Simulation summary

Within WC, a Ge(In) center (site 4 of 6) in Au5Ag2In6Sb2 in #1 (sublattice concentration 1/12) (remark: doubtful: it includes the strain energy of another functional's geometry) is found to have a substitutional energy of 0.55 eV.
Na substituting for Nb (8-fold site) in Nb5Si3 in P63/mcm (1 in 20) was studied in HSE06, where its substitutional energy equals 3.45 eV.
Within GAM, Sn substituting for Zr (next to 2 N and 2 O) in Zr8N3O2 in C2/m (1 in 16) (remark: doubtful: it includes the strain energy of another functional's geometry) is found to have a substitutional energy of 1.92 eV.
An Au(W) center in WAlO4 in #12 (sublattice concentration 1/6) was studied in LDA (remark: doubtful: it includes the strain energy of another functional's geometry), where its substitutional energy equals 7.63 eV.
Within r2SCAN+rVV10, a Si(Ga) center (site 2 of 4) in In2Ga4P5As in #156 (sublattice concentration 1/16) (remark: doubtful) is found to have a substitutional energy of 1.62 eV.
A Si(O) center (site 6 of 8) in β-BiNbO4 (sublattice concentration 1/16) was studied in PBEsol, where its substitutional energy equals 6.55 eV.
Within optPBE-vdW, a Sb(Nb) center in Ca5NbN4F2 in #38 (sublattice concentration 1/4) (remark: doubtful: it includes the strain energy of another functional's geometry) is found to have a substitutional energy of 4.34 eV.
A N(O) center (site 1 of 3) in Ca2AlTaO6 in #14 (sublattice concentration 1/24) was studied in HSE06, where its substitutional energy equals 5.58 eV.
In substituting for Tl (next to 2 At and 4 Br) in Tl4Br3At in Cmmm (1 in 16) was studied in PBEsol, where its substitutional energy equals 0.40 eV.
An In(Sc) center in ScS in #194 (sublattice concentration 1/16) was studied in MACE-MPA-0 (machine-learned potential), where its substitutional energy equals 3.65 eV.
Within r2SCAN, a Cd(In) center (site 3 of 5) in In5Al2P7 in #1 (sublattice concentration 1/10) is found to have a substitutional energy of 1.22 eV.
Within r2SCAN, a Sr(W) center in wolframite-type MgWO4 (sublattice concentration 1/8) (remark: doubtful: two programs disagree under PBEsol) is found to have a substitutional energy of 8.80 eV.
A Na(Mg) center (site 1 of 2) in beta-MgMoO4 in #12 (sublattice concentration 1/8) was studied in r2SCAN, where its substitutional energy equals 4.59 eV.
Within MACE-MPA-0 (machine-learned potential), a Cd(Zn) center in LaPd4ZnAl2 in #166 (sublattice concentration 1/4) is found to have a substitutional energy of 0.82 eV.
An Ag(Pt) center in Sr5Pt2Sn in #69 (sublattice concentration 1/8) was studied in PBEsol, where its substitutional energy equals 1.30 eV.
A Cl(N) center (site 1 of 2) in γ-Nb4N3 (sublattice concentration 1/15) was studied in PBEsol, where its substitutional energy equals 4.21 eV.
Within SevenNet-l3i5 (machine-learned potential), a Hg(Ga) center (site 2 of 2) in Ga3BP4 in #115 (sublattice concentration 1/12) is found to have a substitutional energy of 1.72 eV.
Within PBEsol, an Au(Mo) center in Mo2GaC MAX phase (sublattice concentration 1/16) is found to have a substitutional energy of 1.99 eV.
Within r2SCAN, Zn substituting for Pd (site 3 of 4) in Cr2MnPd9 in P4/mmm (1 in 36) is found to have a substitutional energy of -1.01 eV.
Within r2SCAN+D3(BJ)+SOC, a Ru(Ir) center in La2IrGe3 in #191 (sublattice concentration 1/4) is found to have a substitutional energy of 0.89 eV.
A Ta(Ti) center (next to 6 Ge, 4 Si, 2 Ti and 2 W) in Ti3WGe4Si4 in #3 (sublattice concentration 1/6) was studied in OFR2 (remark: doubtful: it includes the strain energy of another functional's geometry), where its substitutional energy equals 0.72 eV.
Within r2SCAN+SOC, a Ge(Sb) center in Ca3InNSb2 in #71 (sublattice concentration 1/10) (remark: doubtful: it includes the strain energy of another functional's geometry) is found to have a substitutional energy of 1.61 eV.
Within r2SCAN, Ge substituting for C (site 1 of 2) in Y2C3N6 in C2/m (1 in 9) is found to have a substitutional energy of 3.13 eV.
Within HSE06, a Ge(Ta) center in B-Ta2O5 in #15 (sublattice concentration 1/8) is found to have a substitutional energy of 7.33 eV.
Cd substituting for Ca (12-fold site) in Ca3Pd9B2Sn in P-3m1 (1 in 6) was studied in WC (remark: doubtful: it includes the strain energy of another functional's geometry), where its substitutional energy equals 1.25 eV.
Within r2SCAN, Mg substituting for Na (site 1 of 2) in Na2AgPbCl6 in R3 (1 in 8) is found to have a substitutional energy of -1.88 eV.
O substituting for F in alpha-AlF3 in R-3c (1 in 24) was studied in PBEsol, where its substitutional energy equals 3.85 eV.
A Sb(Si) center in ZnSiO3 in #72 (sublattice concentration 1/12) was studied in optB86b-vdW (remark: doubtful: it includes the strain energy of another functional's geometry), where its substitutional energy equals 5.36 eV.
A C(P) center (site 4 of 5) in In5GaP5As in #156 (sublattice concentration 1/20) was studied in HSE06 (remark: doubtful: it includes the strain energy of another functional's geometry), where its substitutional energy equals 3.63 eV.
A Cd(Ag) center (2-fold site) in AgSbS2 in #2 (sublattice concentration 1/8) was studied in r2SCAN+rVV10, where its substitutional energy equals 0.32 eV.
A C(Ge) center (6-fold site) in titanite-type CaGe2O5 in #15 (sublattice concentration 1/8) was studied in LDA (remark: doubtful: it includes the strain energy of another functional's geometry), where its substitutional energy equals 5.24 eV.
Within r2SCAN, a Se(S) center (site 2 of 4) in Mg3Zn3S4Te2 in #156 (sublattice concentration 1/12) (remark: doubtful) is found to have a substitutional energy of 0.09 eV.